Simulation summary

When tetragonal ordered SrRh₂Sn₀.₅Ge₁.₅ [No. 115] is calculated with r2SCAN, the number of 4s electrons per germanium atom in filled states is 1.5, the occupied Ge 4s band centre relative to EF is -9.13 eV, the number of 4p electrons per germanium atom in filled states is 2.9 and the occupied Ge 4p band centre relative to EF is -3.44 eV.

When monoclinic Rb₂KUSe₄ [No. 10] is calculated with r2SCAN+rVV10, the number of 4p electrons per rubidium atom in filled states is 6.0, the occupied Rb 4p band center relative to the valence band maximum is -10.75 eV, the number of 3p electrons per potassium atom in filled states is 6.0, the occupied K 3p band center relative to the valence band maximum is -12.79 eV, the number of 6d electrons per uranium atom in filled states is 2.6 and the number of 5f electrons per uranium atom in filled states is 2.8.

When triclinic C₁₃H₈ClNO₃ [No. 2] is calculated with r2SCAN+rVV10, the number of 2p electrons per carbon atom in filled states is 2.7, the occupied C 2p band center relative to the valence band maximum is -4.80 eV, the number of 1s electrons per hydrogen atom in filled states is 0.7, the occupied H 1s band center relative to the valence band maximum is -5.33 eV, the number of 2p electrons per oxygen atom in filled states is 4.3 and the occupied O 2p band center relative to the valence band maximum is -4.28 eV.

When tetragonal V₃CrPt₁₂ [No. 123] is calculated with r2SCAN, the number of 3d electrons per vanadium atom in filled states is 3.7, the occupied V 3d band centre relative to EF is -2.24 eV, the number of 3d electrons per chromium atom in filled states is 4.9, the occupied Cr 3d band centre relative to EF is -1.96 eV, the number of 5d electrons per platinum atom in filled states is 8.9 and the occupied Pt 5d band centre relative to EF is -3.85 eV.

We ran r2SCAN on cubic CuAu [No. 221] and found that its number of 3d electrons per copper atom in filled states is 9.8, its occupied Cu 3d band centre relative to EF is -2.56 eV, its number of 5d electrons per gold atom in filled states is 9.8 and its occupied Au 5d band centre relative to EF is -4.77 eV.

When hexagonal Ti₂Fe₁₂P₇ [No. 174] is calculated with r2SCAN, the number of 3d electrons per titanium atom in filled states is 3.0, the occupied Ti 3d band centre relative to EF is -2.27 eV, the number of 3d electrons per iron atom in filled states is 6.9, the occupied Fe 3d band centre relative to EF is -2.41 eV, the number of 3p electrons per phosphorus atom in filled states is 3.8 and the occupied P 3p band centre relative to EF is -5.53 eV.

We ran r2SCAN+U on NaIn2UI6 [R3] and found that its number of 5s electrons per indium atom in filled states is 2.0, its occupied In 5s band center relative to the valence band maximum is -3.23 eV, its number of 5p electrons per indium atom in filled states is 0.9, its number of 6d electrons per uranium atom in filled states is 1.8, its number of 5f electrons per uranium atom in filled states is 3.2 and its occupied U 5f band center relative to the valence band maximum is -0.17 eV.

We ran r2SCAN on tetragonal BaCu₄SeS₂ [No. 123] and found that its number of 5p electrons per barium atom in filled states is 6.0, its occupied Ba 5p band center relative to the valence band maximum is -14.26 eV, its number of 3d electrons per copper atom in filled states is 9.8, its occupied Cu 3d band center relative to the valence band maximum is -2.55 eV, its number of 4p electrons per selenium atom in filled states is 5.0 and its occupied Se 4p band center relative to the valence band maximum is -4.34 eV.

When BaPdGe3 [I4mm] is calculated with r2SCAN, the number of 4p electrons per germanium atom in filled states is 2.8 and the occupied Ge 4p band centre relative to EF is -3.07 eV.

When rhombohedral LaNi₃ [No. 166] is calculated with r2SCAN, the number of 5d electrons per lanthanum atom in filled states is 2.6, the occupied La 5d band centre relative to EF is -2.84 eV, the number of 4f electrons per lanthanum atom in filled states is 0.3, the occupied La 4f band centre relative to EF is -1.88 eV, the number of 3d electrons per nickel atom in filled states is 8.9 and the occupied Ni 3d band centre relative to EF is -1.85 eV.

When Tl2YP2S7 [C2/c] is calculated with r2SCAN+rVV10, the number of 6s electrons per thallium atom in filled states is 2.0, the occupied Tl 6s band center relative to the valence band maximum is -3.70 eV, the number of 6p electrons per thallium atom in filled states is 0.8, the number of 4d electrons per yttrium atom in filled states is 1.7, the number of 3p electrons per phosphorus atom in filled states is 2.9 and the number of 3p electrons per sulfur atom in filled states is 4.6.

We ran r2SCAN on triclinic Pd₄Ge [No. 2] and found that its number of 4d electrons per palladium atom in filled states is 9.3, its occupied Pd 4d band centre relative to EF is -2.78 eV, its number of 4s electrons per germanium atom in filled states is 1.4, its occupied Ge 4s band centre relative to EF is -9.46 eV, its number of 4p electrons per germanium atom in filled states is 2.6 and its occupied Ge 4p band centre relative to EF is -4.40 eV.